[r2SCAN] PbK2GeBr6 in #146, at 6 GPa: volume = 28 Å³ per atom
[AM05] Sc3SbSe2 in #71, at 0.5 GPa: volume = 21 Å³ per atom
[PET-OMAD-S (machine-learned potential)] ordered SrBr1.75Cl0.25 in #215: volume = 32 Å³ per atom
[LDA] ordered AlP0.25As0.75 in #121: volume = 22 Å³ per atom
[LC-ωPBE] Al2CuKSe4 in #82: volume = 25 Å³ per atom
[PBEsol] Y6BiO12 in R-3, -0.8% uniaxial strain along [0001]: volume = 14 Å³ per atom
[r2SCAN] Sc5GdTeO12 in #1: volume = 12 Å³ per atom
[MS-B86bl] ScErO2 in #166: volume = 17 Å³ per atom
[SG4] Hf2N2S in #139: volume = 20 Å³ per atom
[r2SCAN] Sc3As2Bi in #164: volume = 23 Å³ per atom
[PBEsol] ZnAuLa2Si2 in #187: volume = 22 Å³ per atom
[rMS-RPBEl] RuNiSrGe2 in #119, ε_biax = -1.5% in the (001) plane: volume = 18 Å³ per atom
[AM05] Zn6Mo in #225: volume = 16 Å³ per atom
[r2SCAN] Pr2LiSe3H in #71: volume = 21 Å³ per atom
[LDA] GaMoTa2 in #123: volume = 16 Å³ per atom
[GAM] Al3Ga5P5As3 in #156: volume = 22 Å³ per atom
[r2SCAN] PtTa3B4 in #47: volume = 11 Å³ per atom
[SevenNet-0 (machine-learned potential)] TaLaSr2O6 in #148: volume = 16 Å³ per atom
[PET-MAD-S 1.6+D3(BJ) (machine-learned potential)] PtNa2IBr5 in #1: volume = 28 Å³ per atom
[PET-OMat-S (machine-learned potential)] ordered Sn0.1Ge0.1Si0.8 in #8: volume = 22 Å³ per atom
[HSE06] Ta2Hf2CN in #65: volume = 15 Å³ per atom
[PBEsol] VGeW in #107: volume = 14 Å³ per atom
[r2SCAN] B3 aluminum monophosphide, ε_biax = +1.5% in the (111) plane: volume = 21 Å³ per atom
[MACE-MPA-0 (machine-learned potential)] NbTaV in Imma: volume = 17 Å³ per atom